Q: What does HSE03 give for MoSiGe (space group P3212) (remark: doubtful: it includes the strain energy of another functional's geometry)?
A: The MoSi2–MoGe2 mixing energy (P6222 endmembers as reference) is 30.55 meV/atom.

Q: What does DFT-LDA give for Mo3SiGe5 (space group C2) (remark: doubtful: it includes the strain energy of another functional's geometry)?
A: The MoSi2–MoGe2 mixing energy (P6222 endmembers as reference) is 12.38 meV/atom.